Calculated properties

When the (11-20) IDB* in indium(III) arsenide [P63mc, #186] (with a periodicity of 30 Å) is calculated with HSE06 on r²SCAN geometries (remark: not checked against measurements; a shift away from the gap comes only from the repetition), the theoretical band gap reduction is -0.036 eV, the valence band edge shift with respect to the perfect crystal is -0.011 eV and the E_CBM − E_CBM(perfect crystal) is 0.025 eV.